With DFT (r2SCAN), we obtain for Sc on Si's site at the Si core of the Frank partial of vacancy type in SiC (P63mc) (4H polytype, Burgers vector 1/4[0001], line along ⟨11-20⟩, fault plane (0001), lowest core structure found, one defect per 12.3 Å of line) a shortest interatomic distance to Sc at the core in charge state 0 of 2.18 Å, a Löwdin atomic charge of Sc at the dislocation core (defect charge state 0) of 1.14 e, a local magnetic moment of Sc at the dislocation core, charge state 0 (Hirshfeld partitioning) of 0.01 μ_B, a distance r from the core center, most stable site, charge state 0 of 1.7 Å and an excess Voronoi cell volume in the defect-free core at its preferred segregation site (charge state 0) of 13.7 %.